{"formula": "YRu4P2", "sg": "P42/mnm", "case": "(001) surface, 7.5 Å film", "xc": "HSE12s", "remark": "doubtful: it includes the strain energy of another functional's geometry", "E_surf [J/m²]": 2.43}
{"formula": "TiMo2GaC2", "sg": "P63/mmc", "case": "Cd substituting for Ga, 1 in 8", "xc": "HISS", "density of states N(E) averaged over approximately E_F ± 0.4 eV [states/eV per atom]": 0.325}
{"formula": "LN-type O₃TiZn", "case": "Fe_Ti, 1 out of 8", "xc": "r2SCAN-L", "remark": "doubtful: it includes the strain energy of another functional's geometry", "ΔE_sub [eV]": 6.44}
{"formula": "Br₆NaRbTe", "sg": "P312", "xc": "PBEsol", "incompressibility [GPa]": 9}
{"formula": "Br₅Cs₂Ni", "sg": "I4mm", "case": "(1 0 0) slab, 7.5 Å thick film", "xc": "HISS", "remark": "doubtful: it includes the strain energy of another functional's geometry", "E_surf [J/m²]": 0.10}
{"formula": "O₄Ra₂Zr", "sg": "I4/mmm", "case": "neutral V_Ra, 35-atom supercell", "xc": "optB86b-vdW", "total spin moment per cell [μB]": 2, "maximum site-projected spin moment [μB]": 0.157}
{"formula": "PtY₃Zn₂", "sg": "P3̄m1", "case": "neutral V_Y (8-fold site), 36-atom supercell", "xc": "WC", "density of states N(E) averaged over approximately E_F ± 0.4 eV [states/eV per atom]": 0.655}
{"formula": "MgPt₂Y", "sg": "P4/mmm", "xc": "r²SCAN", "remark": "doubtful: it relaxed to a cell whose proportions differ from the given one's by over 8%", "frequency of the lowest Γ-point optical mode (negative values denote imaginary frequencies) [cm^-1]": 81.65}
{"formula": "Ga₂InLaPt", "sg": "P4/nmm", "case": "neutral V_La, 30-atom simulation cell, with respect to the elemental phases", "xc": "r2SCAN+SOC", "remark": "doubtful: it includes the strain energy of another functional's geometry", "E_form [eV]": 4.33}
{"formula": "beta-CCuNS", "sg": "P6₃mc", "case": "Ge_N, 1 out of 8", "xc": "r²SCAN", "lattice constant a [Å]": 3.778, "cell length c [Å]": 11.13, "mean separation between the doped site and its nearest neighbour (NN) [Å]": 1.703, "relative variation of the volume per atom [%]": 1.562}
{"formula": "NiAs-type MgTe", "sg": "P63/mmc", "case": "Y substituting for Mg, 1 in 18", "xc": "SCAN+rVV10", "remark": "doubtful: it includes the strain energy of another functional's geometry", "ΔE_sub [eV]": -0.77}
{"formula": "Ba2SnGeO6", "sg": "P21", "xc": "HSE06", "formation enthalpy [eV/atom]": -2.28}
{"formula": "IrCo7", "sg": "R-3m", "case": "(11-20) surface, 6.3 Å film", "xc": "r²SCAN", "remark": "doubtful: the cells may be in different spin or electronic states, so their differences needn't come from the stated change", "magnetization M [μB/atom]": 1.71}
{"formula": "AsMnSe", "case": "(001)-cut slab, thickness t ≈ 8 Å (ordered-cell indices)", "xc": "HSE06", "remark": "doubtful", "E_vac − E_F [eV]": 4.63}
{"formula": "GdRhSi", "sg": "Pnma", "case": "(1 1 0) slab, 3.7 Å thick film", "xc": "optPBE-vdW", "calculated energy band gap [eV]": 0.00}
{"formula": "Ge₂O₁₂Y₅", "sg": "C2/m", "case": "Ti_Y (site 2 of 3), 1 out of 10", "xc": "HSE06", "density of states N(E) averaged over approximately E_F ± 0.4 eV [states/eV per atom]": 0.227, "spin polarization near the Fermi level [%]": -42.47, "total spin moment per cell [μB]": 1, "maximum site-projected spin moment [μB]": 0.173}
{"formula": "CrPd₅Ru₃", "sg": "Imm2", "xc": "MS-B86bl", "density of states N(E) averaged over approximately E_F ± 0.4 eV [states/eV per atom]": 0.989}
{"formula": "Ni₂PdSi₄", "sg": "R3̄m", "case": "(112̄0) slab, 9.1 Å thick film", "xc": "vdW-DF-cx", "calculated energy band gap [eV]": 0.00}
{"formula": "As₄Ga₇Sb₃", "sg": "P1", "case": "Ge_Sb (site 1 of 3), 1 out of 6", "xc": "HSE06", "remark": "doubtful", "ΔE_sub [eV]": 0.88}
{"formula": "GaBNP", "sg": "P3m1", "case": "(11-20) surface, 4.8 Å film", "xc": "MS0", "remark": "doubtful: it includes the strain energy of another functional's geometry", "E_surf [J/m²]": 1.17}
{"formula": "HfZrO", "sg": "P3m1", "xc": "vdW-DF2", "density of states N(E) averaged over approximately E_F ± 0.2 eV [states/eV per atom]": 0.265, "average Fermi velocity [10⁵ m/s]": 5.821}
{"formula": "Au₃Cu₈", "sg": "C2/m", "case": "neutral V_Au (next to 12 Cu), 33-atom simulation cell, Au-rich chemical potentials", "xc": "vdW-DF2", "remark": "doubtful: it includes the strain energy of another functional's geometry", "E_form [eV]": -0.33}
{"formula": "Mg₅MnS₆", "sg": "C2/m", "case": "Se_S (site 1 of 2), dopant: Se, 16.7%", "xc": "PBEsol+DMFT", "long-time d-shell moment in the paramagnet (maximum over sites) [μB]": 4.801, "largest instantaneous d-electron local moment [μB]": 4.822}
{"formula": "K2RuCl4Br2", "sg": "I4/mmm", "xc": "PET-OMat-S (machine-learned potential)", "remark": "without LO-TO splitting", "highest phonon wavenumber at q = 0 (without LO–TO splitting) [cm^-1]": 309}
{"formula": "Pb₂S₃Sn", "case": "(100)-cut slab, roughly 8 Å in thickness, a {110} face of the cubic parent, outermost lead substituted with mercury", "xc": "rVV10", "electron affinity χ [eV]": 4.87}
{"formula": "Al₄Ni₃Ru", "sg": "P4/mmm", "case": "(1 1 0) slab, 4.2 Å thick film", "xc": "PET-OMat-S (machine-learned potential)", "E_surf [J/m²]": 1.76}
{"formula": "Cd3HgZn4Te8", "sg": "R3m", "case": "V substituting for Zn (site 2 of 4), 1 in 12", "xc": "r²SCAN", "calculated largest energy gap near the Fermi level [eV]": 0.210, "calculated occupied-unoccupied gap [eV]": 0.210}
{"formula": "Si5Ge4Sn", "sg": "Cm", "case": "neutral Ge vacancy (next to 1 Ge, 2 Si and 1 Sn), 30-atom cell, from the pure elements", "xc": "PBEsol", "E_form [eV]": 1.83}
{"formula": "CdHgS₄Sn₂", "sg": "P2/m", "xc": "TASK", "density of states N(E) averaged over approximately E_F ± 0.4 eV [states/eV per atom]": 0.168}
{"formula": "CdO₆Zn₅", "sg": "P31m", "xc": "r²SCAN", "lattice constant a [Å]": 5.726, "cell length c [Å]": 5.304}
{"formula": "ThCr2Si2-type Co₂LaP₂", "case": "(1 0 1) slab, 10.6 Å thick film", "xc": "PBEsol", "mean distance to the closest neighbouring atom [Å]": 2.321, "extent of the slab's atomic coordinates along the surface normal [Å]": 9.492, "minimum nearest-neighbour distance [Å]": 2.114}
{"formula": "CuSe₃TlZr", "sg": "Cmcm", "case": "(1 1 0) slab, 3.7 Å thick film", "xc": "LDA", "remark": "doubtful: it includes the strain energy of another functional's geometry", "E_surf [J/m²]": 0.82}